Simulation summary

- SbB3O6 in C2, #5, wavelength: 546: HSE06 with independent particles, at 546 nm sub-direct-gap refractive index at 546 nm calculated with the HSE06 hybrid functional 1.81, Δn at 546 nm (HSE06 bands, for hν < direct Eg) 0.160